Computed values

Calculations on LaSi2 (space group I41/amd) (0.2 at.% excess Si) with PBEsol + transition-state theory with r2SCAN vibrations (remark: the same calculation in r2SCAN missed its lab check on diffusion in compounds; leaves out a mechanism that could be faster; a lower path may exist) yield a diffusion activation energy Q of La in the c direction at 300 °C (net atomic transport, not tracer) of 3.50 eV, a log10 D_La (cm²/s) at 100 °C, ∥ c, net transport, not tracer of -49.1, a log10 D_La (cm²/s) at 300 °C, ∥ c, net transport, not tracer of -32.6 and a log10 D_La (cm²/s) at 400 °C, ∥ c, net transport, not tracer of -28.0.